DFT results

Q: What does DFT-PBEsol give for a neutral aluminum vacancy defect (next to 6 Al, 1 Pt and 7 Rh) in Al6PtRh5 (space group Cmmm, #65) (36-site supercell, all Δμ = 0 relative to the elemental phases)?
A: The formation enthalpy is 2.47 eV.

Q: What does PET-OMat-S (machine-learned potential) give for a neutral aluminum vacancy defect (site 4 of 5) in Al5As7Ga2 (space group R3m, #160) (42-site supercell, all Δμ = 0 relative to the elemental phases)?
A: The formation enthalpy is 3.84 eV.

Q: What does MS-B86bl give for neutral interstitial fluorine in ordered InAs0.75Sb0.25 (space group Pmm2, #25) (32-site supercell, all Δμ = 0 relative to the elemental phases) (remark: doubtful: it includes the strain energy of another functional's geometry)?
A: The formation enthalpy is -1.99 eV.

Task: estimate the PET-MAD-S 1.6 (machine-learned potential) result for a neutral titanium-on-magnesium antisite (site 1 of 2) in Mg4N8Ta3Ti (space group R-3m, #166) (32-site supercell, all Δμ = 0 relative to the elemental phases).
Answer: formation enthalpy -0.94 eV

Task: estimate the PET-MAD-S 1.6 (machine-learned potential) result for a neutral magnesium vacancy defect (site 1 of 3) in As3CdCsMg3 (space group Pmm2, #25) (32-site supercell, all Δμ = 0 relative to the elemental phases).
Answer: formation enthalpy 3.05 eV

Task: estimate the r2SCAN+SOC result for a neutral platinum-on-tantalum antisite in PtTa (space group P4/nmm, #129) (Pt-rich limit, 32-atom supercell) (remark: doubtful: it includes the strain energy of another functional's geometry).
Answer: formation enthalpy 0.23 eV

Task: estimate the vdW-DF-cx result for a neutral strontium vacancy defect (site 1 of 2) in GaRuSr2 (space group R3m, #160) (28-site supercell, all Δμ = 0 relative to the elemental phases) (remark: doubtful: it includes the strain energy of another functional's geometry).
Answer: formation enthalpy 2.36 eV

Task: estimate the PET-OMat-S (machine-learned potential) result for a neutral Ta vacancy (next to 1 Al, 12 Cr and 3 Ta) in Ta3VCr7Al (space group P3m1) (36-atom cell, from the pure elements).
Answer: formation enthalpy 4.74 eV

Task: estimate the MACE-MPA-0 (machine-learned potential) result for a neutral nickel vacancy defect (site 2 of 3) in CoNi7 (space group P-6m2, #187) (Ni-rich limit, 24-atom supercell).
Answer: formation enthalpy 1.51 eV

Q: What does DFT-r2SCAN give for a neutral silicon interstitial in As2Rb2Si (space group Ibam, #72) (30-site supercell, all Δμ = 0 relative to the elemental phases)?
A: The formation enthalpy is 1.95 eV.

Task: estimate the WC result for a neutral C interstitial in HfTiC2 (space group P4/nmm) (32-atom cell, from the pure elements) (remark: doubtful: it includes the strain energy of another functional's geometry).
Answer: formation enthalpy 2.68 eV

Q: What does SevenNet-0 (machine-learned potential) give for a neutral tin-on-platinum antisite (site 2 of 3) in Ca2MgPt4Sn3 (space group P-4m2, #115) (30-site supercell, all Δμ = 0 relative to the elemental phases)?
A: The formation enthalpy is 1.16 eV.

Q: What does DFT-r2SCAN give for a neutral lithium-on-uranium antisite in Li2N2U (space group P-3m1, #164) (30-site supercell, all Δμ = 0 relative to the elemental phases)?
A: The formation enthalpy is 0.05 eV.

Task: estimate the DFT-r2SCAN result for a neutral silicon vacancy defect (site 3 of 11) in ordered Ge0.3125Si0.6875 (space group Cm, #8) (Ge-rich limit, 32-atom supercell) (remark: doubtful: a label or description may not fit the structure that was computed).
Answer: formation enthalpy 2.87 eV

Q: What does DFT-PBEsol give for a neutral Ru vacancy in Sc4RuInGa2 (space group R-3m) (32-atom cell, from the pure elements)?
A: The formation enthalpy is 1.36 eV.

Q: What does DFT-PBEsol give for a neutral platinum vacancy defect (8-fold site) in Ge5Nb4Pt5 (space group C2, #5) (28-site supercell, all Δμ = 0 relative to the elemental phases)?
A: The formation enthalpy is 3.06 eV.

Q: What does r2SCAN+D3(BJ)-ATM give for a neutral fluorine vacancy defect (11-fold site) in calcium fluoride (CaF2) (space group P-62m, #189) (Ca-rich limit, 54-atom supercell) (remark: doubtful: it includes the strain energy of another functional's geometry)?
A: The formation enthalpy is 0.63 eV.

Task: estimate the DFT-PBEsol result for a neutral arsenic vacancy defect (site 2 of 2) in AsIn3PSb (space group Pm, #6) (24-site supercell, all Δμ = 0 relative to the elemental phases).
Answer: formation enthalpy 2.03 eV

Q: What does DFT-r2SCAN give for a neutral Sr vacancy in SrPb3Te4 (space group Cmmm) (32-atom cell, from the pure elements)?
A: The formation enthalpy is 5.61 eV.

Q: What does DFT-r2SCAN give for a neutral oxygen vacancy defect (site 3 of 3) in Li2MnO6Te (space group C2, #5) (30-site supercell, all Δμ = 0 relative to the elemental phases)?
A: The formation enthalpy is 2.49 eV.

Task: estimate the DFT-HSE06 result for a neutral yttrium-on-scandium antisite (site 1 of 3) in Cu4Sc3Y (space group P4/mmm, #123) (32-site supercell, all Δμ = 0 relative to the elemental phases) (remark: doubtful: it includes the strain energy of another functional's geometry).
Answer: formation enthalpy 0.32 eV

Task: estimate the DFT-HSE06 result for a neutral tungsten interstitial in ordered WS0.5Se1.5 (space group Imm2, #44) (24-site supercell, all Δμ = 0 relative to the elemental phases) (remark: doubtful: it includes the strain energy of another functional's geometry).
Answer: formation enthalpy 4.92 eV

Q: What does DFT-PBEsol give for a neutral arsenic vacancy defect in AsCo5Cr (space group P4/mmm, #123) (28-site supercell, all Δμ = 0 relative to the elemental phases) (remark: doubtful)?
A: The formation enthalpy is 3.70 eV.

Q: What does DFT-PBEsol give for a neutral Ga vacancy (site 2 of 4) in Ga4Al2AsSb5 (space group P1) (36-atom cell, from the pure elements) (remark: doubtful)?
A: The formation enthalpy is 2.17 eV.